[ωB97M-V//r2SCAN+rVV10] GaF3(01-12) slab at its fivefold-coordinated site, ligand transfer F* + BBr3 → Br* + BFBr2, which hands Br to a top Ga atom (originally bonded to 5 F), lateral cell area of 2.01 nm² (remark: not checked against measurements): adsorption energy before reaction (negative if bound) = -1.28 eV, reaction energy (from the separated reactants to the separated products) = -0.93 eV, reaction energy (from the separated reactants to the adsorbed products, before desorption) = -1.29 eV, desorption energy of the gaseous product = 0.36 eV
[HSE06] N_O near the a-HfO2/a-SiO2 interface, 1.3 Å into the amorphous HfO2 from interface 1, at a site bonded to 3 Hf, Fermi level at the VBM of amorphous HfO2, against N2 molecules and O2 molecules (remark: one site in one model; includes a wider rearrangement of the stack; an unsure charge correction; not checked against measurements): formation energy (charge +3) = -0.49 eV
[HSE06 on r2SCAN geometries] gallium zinc oxide (amorphous, 2 Ga per 1 Zn), O atom (bonded to 2 Ga and 1 Zn; 3.60 Å from the defect) at an O vacancy holding one H (charge +1; as H on metal; the missing O was bonded to 3 Ga; nearest metals Ga at 1.8 Å, Ga at 1.9 Å, Ga at 2.8 Å, Ga at 3.5 Å and Ga at 3.7 Å) (remark: such values missed their lab check; a learned potential made the glass; includes a lasting rearrangement of the glass): quadrupole coupling C_Q of ¹⁷O = 5.11 MHz
[r2SCAN] K interstitial in a-Ta3N5, q = +1 e, averaged over the simulation cells (remark: a learned potential made the glass): Bader charge of K (at the transition state of migration) = 0.72 e, net spin moment (at the transition state of migration) = 0.0 μB, distance from K to its nearest atom (at the transition state of migration) = 2.25 Å, strain energy of the glass (at the transition state of migration) = 3.59 eV
[r2SCAN] amorphous In-Zn oxide (In:Zn = 5:1), In atom (bonded to 6 O at 2.07 to 2.40 Å), defect-free, quenched sample 5 (remark: such values missed their lab check, which had only other elements; a learned potential made the glass): quadrupole coupling C_Q of ¹¹⁵In = -315 MHz, field-gradient asymmetry η = 0.05
[r2SCAN] amorphous InGaZnO_x (In/Ga/Zn molar ratio 5/1/6), Zn atom (bonded to 4 O; 3.50 Å from the defect) at an O vacancy (charge +2; the missing O was bonded to 1 In and 2 Zn; nearest metals In at 2.2 Å, Zn at 2.7 Å, Zn at 2.8 Å, Zn at 2.8 Å and Zn at 3.0 Å) (remark: not checked against measurements; a learned potential made the glass; includes a lasting rearrangement of the glass; without the cell's charged background, about 0.2 eV higher per unit of positive charge; with the core hole its sign may differ): initial-state Zn 1s binding-energy shift (relative to its element's mean in the defect-free film) = 0.10 eV, initial-state Zn 1s binding-energy shift (relative to the same atom without the defect) = 0.14 eV
[optB88-vdW//rev-vdW-DF2] H2 adsorbed on Si-terminated PtSi(011) (b < a < c) precovered with 6.3 Cl nm⁻², simulation cell of 1.58 nm² in the surface plane (remark: the same calculation in rev-vdW-DF2 missed its lab check on clean surfaces): adsorption energy (negative if bound) = -0.07 eV
[DD-RSH-CAM] luzonite-type Ga0.75Al0.25As, iron interstitial defect, ordered phase of the alloy (remark: a lower state may be missing; a less sure level; may be too deep; less sure for a partly filled d or f shell; this method missed its lab check): transition level above valence band (+1/0) = 1.79 eV, transition level below conduction band (+1/0) = 0.10 eV
[harmonic transition-state theory on rev-vdW-DF2] CC(O)CC(O)O(a) → OC(O)CCO(a) + C(a) on the iridium (100) surface (remark: this method missed its lab check on barriers): log10 of the forward rate constant in s⁻¹ (200 °C) = 3.3, log10 of the forward rate constant in s⁻¹ (300 °C) = 5.1, log10 of the forward rate constant in s⁻¹ (400 °C) = 6.4, log10 of the backward rate constant in s⁻¹ (300 °C, per site at unit coverages) = 1.7
[HSE06] GaAs (gallium arsenide), bismuth-for-gallium substitution, net spin moment: 0 μB for charge +2, 1 μB for charge +1 (remark: from an extrapolated curve; such barriers missed their lab check, and real ones can be far lower): classical capture barrier from the configuration-coordinate curves (electron capture at charge +2) = 1.30 eV
[r2SCAN] Cu substituting for Si at the Σ5 (210)[001] symmetric tilt grain boundary in fluorite NiSi2, Si substitutional site, 0.2 Å off the boundary plane, 1 solute/1.30 nm² (remark: not checked against measurements): segregation energy from a substitutional site in bulk NiSi2 (negative if bound) = 0.09 eV
[r2SCAN+rVV10] a shorted capacitor of wurtzite Ga0.67Sc0.33N (0001) between Al-ended RuAl(001) electrodes, 8 cation planes thick, ordered alloy with zigzag chains of the rarer cation, CsCl-type RuAl strained to fit the film, abrupt single-domain model (remark: not checked against measurements): out-of-plane polarization in the film's middle as a share of the bulk's = 100 %